First-principles data

According to HSE06, migration of the N(O)–V(O) pair in HfO₂ (hafnium oxide) (monoclinic, singly positive) (remark: this method missed its lab check) has a migration barrier along [1 -1 0] of 2.40 eV. According to HSE06, NaNbN₂(0001) surface (space group No. 166) (top layer half a plane of Na, then N, from the bulk band edges) (remark: The ionisation energy lies outside the usual range, so it may be wrong) has an IP of 1.41 eV.